pristine monoclinic ZrO2(-111), surface Zr atom (bonded to 6 O, and to As of the adsorbate; 1.1 Å below the adsorbate-free surface's top heavy atom) beside intact adsorbed AsH3, at a coverage of 0.75/nm² / r2SCAN+rVV10 / minimum bond distance r_min(Zr–O): 2.06 angstrom / distance from Zr to its farthest bonded O neighbor: 2.27 angstrom / Zr–As bond length to the adsorbate: 3.02 angstrom